According to r²SCAN+U+rVV10, V3O7 (Pmmn) (temp. 300 K) has a median free path (heat carriers) of 37 nm, a median speed (heat carriers) of 3.5 km/s and a median lifetime (heat carriers) of 10 ps.